DFT results

r²SCAN-D4//ωB97X-D3(BJ) predicts that the gas-phase dissociation Se(NH2)(NEt2) → Se(NH2) + NEt2 (remark: not checked against measurements) has a bond dissociation energy at 0 K of 1.69 eV.